Computed values

the Σ25 (710)[001] symmetric tilt grain boundary in bcc Fe was studied in r²SCAN (remark: not checked against measurements; r2SCAN probably overstates its magnetism), where its work of separation to the crystal's plain, relaxed faces equals 3.78 J/m².

the gas-phase ion-pair formation e⁻ + WO2F2 → WOF2⁺ + O⁻ + e⁻ was studied in ωB97M-V//ωB97X-D3(BJ) (remark: not checked against measurements), where its thermochemical threshold energy at 0 K equals 14.70 eV.

perovskite BaZrO3 ((001) film at +2% biaxial strain, space group Fmmm, pseudocubic axes a ≤ b, single domain at 0 K and fixed strain) was studied in r2SCAN+rVV10 with PBEsol's Born charges and ε∞ (remark: not checked against measurements), where its mean static permittivity equals 80.6, its static permittivity normal to the film equals 39.2, its static permittivity along a equals 94.8, its static permittivity along b equals 108 and its static permittivity along c equals 39.2.

the gas-phase dissociative ionization e⁻ + furan → C4H3O (SMILES [c]1ccoc1) + H⁺ + 2 e⁻ was studied in r2SCAN-D4//ωB97X-D3(BJ), where its thermochemical threshold energy at 0 K equals 18.51 eV.

Within PBE0-D3(BJ)//ωB97X-D3(BJ), the process ZrF(g) + e⁻ → Zr⁺(g) + F(g) + 2e⁻ (remark: not checked against measurements; a ground state's spin is unsure; an atom's spin-orbit lowering may be too small) is found to have a thermochemical threshold energy at 0 K of 12.60 eV.

SiGe (space group F-43m) doped with 7.3×10²⁰ cm⁻³ In occupying 3.12% of the Ge sublattice (chemically ordered alloy, periodic neutral impurities, r2SCAN lattice of the undoped host, spin-orbit coupling neglected) was studied in LAK on r2SCAN geometries (remark: not checked against measurements), where its dopant scattering potential for holes (rms matrix element times cell volume, between states 0.57 Å⁻¹ apart and 0.34 eV from the band edge) equals 120 eV Å³.

An Ar interstitial (Ar_{i}) in Ta3N5 (tritantalum pentanitride) (space group Cmcm, orthorhombic) was studied in HSE, where its distance from the Ar atom to its nearest neighbour, N (charge 0) equals 2.63 Å.

The reaction C2H5O* → C2H4 + O* + H* at a full inhibitor layer of ethanol (bound by EtOH + OH* → C2H5O* + H2O; 4.5 per nm²) on monoclinic ZrO2(-111), hydroxylated (4.5 bridging OH per nm²) (cell footprint 1.33 nm²) was studied in transition-state theory on ωB97M-V//r2SCAN+rVV10 (remark: r2SCAN+rVV10 missed its lab check on layers' densities and losses), where its log10 of the net rate per site in s⁻¹, ignoring competing reactions (150 °C) equals -7.7, its log10 of the net rate per site in s⁻¹, ignoring competing reactions (250 °C) equals -3.8, its log10 of the net rate per site in s⁻¹, ignoring competing reactions (350 °C) equals -1.1 and its log10 of the net rate per site in s⁻¹, ignoring competing reactions (450 °C) equals 0.8.

Within B2GP-PLYP-D3(BJ)//ωB97X-D3(BJ), gaseous IrHCl (name: chlorohydridoiridium) is found to have an electronic energy of the quartet relative to the doublet of 0.30 eV.

Within r²SCAN, an O atom (bonded to 1 In and 3 Zn; 3.25 Å from the defect) at an O vacancy holding two H (charge +2; as one H on metal and a hydroxyl; the missing O was bonded to 4 Zn; nearest metals Zn at 2.0 Å, Zn at 2.3 Å, Zn at 2.3 Å, Zn at 2.3 Å and Zn at 3.5 Å) in In-Ga-Zn oxide (amorphous, 1:1:4 metal atomic ratio) (remark: not checked against measurements; a learned potential made the glass; without the cell's charged background, about 0.2 eV higher per unit of positive charge; with the core hole its sign may differ) is found to have an initial-state O 1s binding-energy shift (relative to its element's mean in the defect-free film) of -0.07 eV and an initial-state O 1s binding-energy shift (relative to the same atom without the defect) of 0.08 eV.

Hf(NMe2)4 adsorbed on fluorinated rutile TiO2(110), with 5.2 terminal F and 5.2 bridging F per nm² (coverage 0.87 × 10¹⁴ cm⁻², molecular state) was studied in r2SCAN+rVV10 (remark: the gap nearly closes, so it's sensitive to the cell and method; the surface is metastable, as it has a lower form; at best metastable, as a reacted form is lower in r2SCAN+rVV10), where its net Bader charge on the adsorbate equals 1.72 e, its vacuum level shift on adsorption equals -3.06 eV and its magnitude of the adsorbate's Hirshfeld spin moment equals 1.98 μB.

a freestanding GaN thin film with (110) surfaces and 10 cation layers derived from the Fm-3m rocksalt structure (before adsorption) was studied in one-shot HSE06 on r2SCAN+rVV10 orbitals and geometries (remark: this method missed its lab check; it may have no barrier to the lower form; only metastable; the k-mesh can miss a band edge), where its ionisation energy (from the bulk band edge, mean of both faces) equals 5.75 eV.